Simulation summary

cubic Lu3TlC in Pm-3m, No. 221, r2SCAN-optimized geometry
functional: r2SCAN + Boltzmann transport with a constant mean free path
remark: not checked against measurements; its Fermi surface is small, so slight doping could change this greatly
transverse orbital magnetoresistance Δρ/ρ at Bλ = 100 T nm (averaged over three axes): 7.6 %
transverse orbital magnetoresistance Δρ/ρ at Bλ = 1000 T nm (averaged over three axes): 230 %
longitudinal orbital MR (three-axis average, field × mean free path = 100 T nm): 2.2 %
longitudinal orbital MR (three-axis average, field × mean free path = 1000 T nm): 17 %

the gas-phase dissociative ionization e⁻ + TiCp(NH2)2 → TiCp(NH2) + NH2⁺ + 2 e⁻
functional: r2SCAN-D4//ωB97X-D3(BJ)
remark: not checked against measurements
thermochemical onset at 0 K: 14.90 eV

clean amorphous InGaZnO4 surface, etch step Br2(g) → Br (on 1 In and 1 Zn) + Br (on 1 O) (Br2 breaking its Br-Br bond), 1.16 nm² slab model
functional: r2SCAN+rVV10
remark: one patch of a glass that a learned potential made
position of the slab's highest filled level prior to reaction, with the vacuum level set to zero: -7.25 eV
E_LUMO (slab, before reaction, vs. vacuum): -5.33 eV
Δμz per cell (surface with adsorbed products − initial surface, z pointing out of the surface): 0.24 e Å

C2H2 adsorbed on Si(100)-(2×1), with one H on each dimer atom, coverage 0.85 per nm², intact
functional: HSE06-D3//r2SCAN+rVV10
remark: not checked against measurements; at best metastable, as a reacted form is lower in r2SCAN+rVV10
ΔE_ads (negative means binding): -0.19 eV

monoclinic CuAl in C2/m, No. 12, Al-on-Cu antisite (Al_Cu), site symmetry m, multiplicity 4, lowest of such forms found, monoclinic angle β = 125°
functional: r2SCAN + dilute-defect thermodynamics
remark: not checked against measurements
effective defect formation energy E_f,eff from the local Arrhenius slope of concentration at 300 °C, stoichiometric compound: 0.57 eV
effective formation energy at 300 °C with 0.2 at.% excess Al: 0.05 eV
effective formation energy at 300 °C with 0.2 at.% excess Cu: 1.00 eV

La adatom on ThSi2-structured LaSi2(101) with Si termination, unreconstructed surface
functional: RPBE + transition-state theory with r2SCAN vibrations
remark: the same calculation in r2SCAN missed its lab check on pure metals' adatoms; its lowest form is Si vacancy plus Si adatom plus La adatom; a lower path may exist; a lower form of the defect may exist; another, rearranged cut of this plane is lower; this ideal face wouldn't be stable in equilibrium
lg D_defect (D in cm²/s, 300 °C, ⊥ [010]): -21.4

amorphous ternary oxide containing gallium and zinc in a mole ratio of 1 to 5, Ga atom (neighbours O at 1.84, 1.85 and 1.85 Å; nearest metal Zn at 3.13 Å; 1.65 Å from the defect) with the most spin in its sphere at an O vacancy (charge +1; the missing O was bonded to 2 Ga and 1 Zn; nearest metals Ga at 1.6 Å, Ga at 1.9 Å, Zn at 2.2 Å, Zn at 3.0 Å and Zn at 3.4 Å)
functional: HSE06 on r2SCAN geometries
remark: a learned potential made the glass; the structure isn't a minimum in HSE06; this form is never the stable one in HSE06
s-projected atomic spin population (PAW sphere): 0.059 electrons
l = 1 projected spin population in the atom's PAW augmentation sphere: 0.091 electrons
atomic d spin population ρd within the PAW radius: 0.013 electrons

Ni-terminated δ-Ni2Si(100) with P substituted for one Si atom 0.6 Å below the surface, crystal axes b, a, c in order of increasing length
functional: rev-vdW-DF2
remark: this method missed its lab check on pure metals; the clean slab may be magnetic
P-on-Si defect formation energy E_f (chemical potentials: gas-phase PH3 − 3/2 H2 for P, elemental solid for Si): -0.79 eV